Computed values

B2 MgPd (r2SCAN-optimized geometry) was studied in HSE06 + Boltzmann transport with a constant mean free path (remark: not checked against measurements; the lattice has imaginary phonons at 295 K in one or more functionals), where its transverse orbital magnetoresistance ratio averaged over three axes for field times mean free path of 100 T nm equals 1.7 %, its transverse orbital magnetoresistance ratio averaged over three axes for field times mean free path of 1000 T nm equals 30 %, its longitudinal orbital MR ratio [ρ(B) − ρ(0)]/ρ(0) at Bℓ = 100 T nm, three-axis mean equals 0.17 % and its longitudinal orbital MR ratio [ρ(B) − ρ(0)]/ρ(0) at Bℓ = 1000 T nm, three-axis mean equals 1.7 %.